Simulation summary

Within MACE-MPA-0 (machine-learned potential), PbHg2SeTe2 (space group I4/mmm) is found to have an elastic constant C44 of 7.24 GPa, a Poisson's ratio (Hill average) of 0.342, a longitudinal speed of sound in a polycrystal of 2.292 km/s, a transverse speed of sound in a polycrystal of 1.122 km/s and an elastic Debye temperature of 120.6 K.
Within r2SCAN, O2Rb5RhS (space group #123) is found to have an elastic constant C44 of 7.85 GPa, a largest spin moment on one atom of 1.406 μB, a Poisson's ratio (Hill average) of 0.303, a longitudinal speed of sound in a polycrystal of 3.320 km/s, a transverse speed of sound in a polycrystal of 1.764 km/s and an elastic Debye temperature of 185.6 K.
Ru4Ni5 (space group I4/mmm) was studied in SevenNet-l3i5 (machine-learned potential), where its elastic constant C44 equals 109.6 GPa, its Poisson's ratio (Hill average) equals 0.346, its longitudinal speed of sound in a polycrystal equals 5.324 km/s, its transverse speed of sound in a polycrystal equals 2.582 km/s and its elastic Debye temperature equals 374.4 K.
the vanadium niobium aluminum nitride V3NbAl2N2 (space group #156) was studied in PET-MAD-S 1.6 (machine-learned potential), where its elastic constant C44 equals 122.3 GPa, its Poisson's ratio (Hill average) equals 0.243, its longitudinal speed of sound in a polycrystal equals 7.245 km/s, its transverse speed of sound in a polycrystal equals 4.219 km/s and its elastic Debye temperature equals 605.4 K.
NiAs-type chromium(II) sulfide (on the lattice of NbS) was studied in PET-OMat-S (machine-learned potential), where its elastic constant C44 equals 22.37 GPa, its Poisson's ratio (Hill average) equals -0.325, its longitudinal speed of sound in a polycrystal equals 3.645 km/s, its transverse speed of sound in a polycrystal equals 2.876 km/s and its elastic Debye temperature equals 363.9 K.
Within rev-vdW-DF2, Ni3Si (trinickel silicide) (space group #221) is found to have an elastic constant C44 of 133.5 GPa, a Poisson's ratio (Hill average) of 0.291, a longitudinal speed of sound in a polycrystal of 6.748 km/s, a transverse speed of sound in a polycrystal of 3.666 km/s and an elastic Debye temperature of 554.2 K.
Within SevenNet-l3i5 (machine-learned potential), N2SeTi2 (space group #194) (on the lattice of Hf2N2Se) is found to have an elastic constant C44 of 12.28 GPa, a Poisson's ratio (Hill average) of 0.405, a longitudinal speed of sound in a polycrystal of 4.750 km/s, a transverse speed of sound in a polycrystal of 1.895 km/s and an elastic Debye temperature of 258.9 K.
MgZr2Pt9 (space group P4/mmm) was studied in SevenNet-l3i5 (machine-learned potential), where its elastic constant C44 equals 77.97 GPa, its Poisson's ratio (Hill average) equals 0.351, its longitudinal speed of sound in a polycrystal equals 4.211 km/s, its transverse speed of sound in a polycrystal equals 2.018 km/s and its elastic Debye temperature equals 266.1 K.
the tantalum molybdenum silicide Ta5MoSi2 (space group #115) was studied in PET-OMat-S (machine-learned potential), where its elastic constant C44 equals 89.51 GPa, its Poisson's ratio (Hill average) equals 0.295, its longitudinal speed of sound in a polycrystal equals 4.947 km/s, its transverse speed of sound in a polycrystal equals 2.667 km/s and its elastic Debye temperature equals 348.2 K.
Al3As3Ga4Sb4 (space group #160) was studied in MACE-MPA-0 (machine-learned potential), where its elastic constant C44 equals 23.43 GPa, its Poisson's ratio (Hill average) equals 0.286, its Vickers hardness (empirical estimate) equals 4.045 GPa, its longitudinal speed of sound in a polycrystal equals 4.363 km/s, its transverse speed of sound in a polycrystal equals 2.390 km/s and its elastic Debye temperature equals 264.1 K.
Within PBEsol, the mercury lead selenide HgPbSe (space group #156) is found to have an elastic constant C44 of 16.75 GPa, a Poisson's ratio (Hill average) of 0.289, a longitudinal speed of sound in a polycrystal of 2.052 km/s, a transverse speed of sound in a polycrystal of 1.119 km/s and an elastic Debye temperature of 121.9 K.
Within MACE-MPA-0 (machine-learned potential), Co2HfIr2Pb2Zr (space group #115) is found to have an elastic constant C44 of 59.21 GPa, a Poisson's ratio (Hill average) of 0.385, a longitudinal speed of sound in a polycrystal of 4.032 km/s, a transverse speed of sound in a polycrystal of 1.743 km/s and an elastic Debye temperature of 226.8 K.
the indium gallium aluminum arsenide In2Ga3Al3As8 (space group #156) was studied in PET-OMat-S (machine-learned potential), where its elastic constant C44 equals 28.51 GPa, its Poisson's ratio (Hill average) equals 0.263, its Vickers hardness (empirical estimate) equals 5.010 GPa, its longitudinal speed of sound in a polycrystal equals 4.720 km/s, its transverse speed of sound in a polycrystal equals 2.678 km/s and its elastic Debye temperature equals 302.7 K.
Br4Cs2I2S (space group #139) was studied in PET-MAD-S 1.6 (machine-learned potential), where its elastic constant C44 equals 7.84 GPa, its Poisson's ratio (Hill average) equals 0.298, its longitudinal speed of sound in a polycrystal equals 2.069 km/s, its transverse speed of sound in a polycrystal equals 1.110 km/s and its elastic Debye temperature equals 110.8 K.
Within PET-OMat-S (machine-learned potential), Ta4Zr (space group I4/m) is found to have an elastic constant C44 of 31.80 GPa, a Poisson's ratio (Hill average) of 0.401, a longitudinal speed of sound in a polycrystal of 3.701 km/s, a transverse speed of sound in a polycrystal of 1.507 km/s and an elastic Debye temperature of 189.9 K.
Nb3Mn2Ag (space group P4/mmm) was studied in PET-OMat-S (machine-learned potential), where its elastic constant C44 equals 56.23 GPa, its Poisson's ratio (Hill average) equals 0.348, its longitudinal speed of sound in a polycrystal equals 5.216 km/s, its transverse speed of sound in a polycrystal equals 2.517 km/s and its elastic Debye temperature equals 335.9 K.
AsIn4P2Sb (space group #156) was studied in optPBE-vdW, where its elastic constant C44 equals 19.03 GPa, its Poisson's ratio (Hill average) equals 0.296, its Vickers hardness (empirical estimate) equals 3.337 GPa, its longitudinal speed of sound in a polycrystal equals 3.921 km/s, its transverse speed of sound in a polycrystal equals 2.110 km/s and its elastic Debye temperature equals 225.7 K.
Cu2Ge (space group Fm-3m) was studied in PBEsol, where its elastic constant C44 equals 29.24 GPa, its Poisson's ratio (Hill average) equals 0.416, its longitudinal speed of sound in a polycrystal equals 4.350 km/s, its transverse speed of sound in a polycrystal equals 1.645 km/s and its elastic Debye temperature equals 227.2 K.
Within PET-MAD-S 1.6 (machine-learned potential), MgPb5S3Se3 (space group #123) is found to have an elastic constant C44 of 9.16 GPa, a Poisson's ratio (Hill average) of 0.312, a longitudinal speed of sound in a polycrystal of 3.289 km/s, a transverse speed of sound in a polycrystal of 1.720 km/s and an elastic Debye temperature of 190.8 K.
Ta6HfRu (space group I4/mmm) was studied in PET-MAD-S 1.6 (machine-learned potential), where its elastic constant C44 equals 67.87 GPa, its Poisson's ratio (Hill average) equals 0.336, its longitudinal speed of sound in a polycrystal equals 3.895 km/s, its transverse speed of sound in a polycrystal equals 1.937 km/s and its elastic Debye temperature equals 248.3 K.
Within MACE-MPA-0 (machine-learned potential), MnFe5Ni (space group R3m) is found to have an elastic constant C44 of 42.70 GPa, a Poisson's ratio (Hill average) of 0.307, a longitudinal speed of sound in a polycrystal of 4.712 km/s, a transverse speed of sound in a polycrystal of 2.486 km/s and an elastic Debye temperature of 368.1 K.
Within SevenNet-0 (machine-learned potential), the gold rhodium oxide AuRhO2 (space group #194) is found to have an elastic constant C44 of 26.86 GPa, a Poisson's ratio (Hill average) of 0.414, a longitudinal speed of sound in a polycrystal of 4.370 km/s, a transverse speed of sound in a polycrystal of 1.673 km/s and an elastic Debye temperature of 238.3 K.
intermetallic SrAg2Al2 (space group #129) was studied in PET-MAD-S 1.6 (machine-learned potential), where its elastic constant C44 equals 31.24 GPa, its Poisson's ratio (Hill average) equals 0.316, its longitudinal speed of sound in a polycrystal equals 4.138 km/s, its transverse speed of sound in a polycrystal equals 2.145 km/s and its elastic Debye temperature equals 254.9 K.
Within SevenNet-l3i5 (machine-learned potential), Ca2Au3Ga (space group R-3m) (on the lattice of Ca2Pd3Ga) is found to have an elastic constant C44 of 23.63 GPa, a Poisson's ratio (Hill average) of 0.379, a longitudinal speed of sound in a polycrystal of 3.700 km/s, a transverse speed of sound in a polycrystal of 1.634 km/s and an elastic Debye temperature of 204.3 K.
intermetallic NbIr2Co (space group #123) was studied in SevenNet-0 (machine-learned potential), where its elastic constant C44 equals 59.30 GPa, its Poisson's ratio (Hill average) equals 0.388, its longitudinal speed of sound in a polycrystal equals 4.809 km/s, its transverse speed of sound in a polycrystal equals 2.057 km/s and its elastic Debye temperature equals 285.5 K.
Within MACE-MPA-0 (machine-learned potential), the titanium gold carbide Ti2Au2C (space group #166) is found to have an elastic constant C44 of 38.25 GPa, a Poisson's ratio (Hill average) of 0.348, a longitudinal speed of sound in a polycrystal of 3.973 km/s, a transverse speed of sound in a polycrystal of 1.919 km/s and an elastic Debye temperature of 260.4 K.
Within MACE-MPA-0 (machine-learned potential), AgCuN4Sb2 (space group #82) is found to have an elastic constant C44 of 16.68 GPa, a Poisson's ratio (Hill average) of 0.436, a longitudinal speed of sound in a polycrystal of 4.316 km/s, a transverse speed of sound in a polycrystal of 1.457 km/s and an elastic Debye temperature of 200.9 K.
MgAgP (space group P4/nmm) was studied in HSE06, where its elastic constant C44 equals 41.58 GPa, its Poisson's ratio (Hill average) equals 0.304, its longitudinal speed of sound in a polycrystal equals 5.103 km/s, its transverse speed of sound in a polycrystal equals 2.709 km/s and its elastic Debye temperature equals 345.8 K.
the niobium iridium nickel silicide Nb3IrNi3Si5 (space group #160) was studied in MACE-MPA-0 (machine-learned potential), where its elastic constant C44 equals 18.89 GPa, its Poisson's ratio (Hill average) equals 0.412, its longitudinal speed of sound in a polycrystal equals 5.288 km/s, its transverse speed of sound in a polycrystal equals 2.048 km/s and its elastic Debye temperature equals 277.5 K.
intermetallic Ta5WCo4 (space group #123) (on the lattice of Ta5WMo4) was studied in MACE-MPA-0 (machine-learned potential), where its elastic constant C44 equals 33.32 GPa, its Poisson's ratio (Hill average) equals 0.383, its longitudinal speed of sound in a polycrystal equals 3.446 km/s, its transverse speed of sound in a polycrystal equals 1.500 km/s and its elastic Debye temperature equals 196.5 K.
the cadmium aluminum indium sulfide Cd2AlIn3S8 (space group #166) was studied in MACE-MPA-0+D3(BJ) (machine-learned potential), where its elastic constant C44 equals 18.88 GPa, its Poisson's ratio (Hill average) equals 0.367, its longitudinal speed of sound in a polycrystal equals 4.732 km/s, its transverse speed of sound in a polycrystal equals 2.167 km/s and its elastic Debye temperature equals 259.7 K.
Pt5CuSi (space group P4/mmm) (on the lattice of Pt5AgSi) was studied in PET-OMat-S (machine-learned potential), where its elastic constant C44 equals 54.65 GPa, its Poisson's ratio (Hill average) equals 0.354, its longitudinal speed of sound in a polycrystal equals 3.865 km/s, its transverse speed of sound in a polycrystal equals 1.835 km/s and its elastic Debye temperature equals 244.1 K.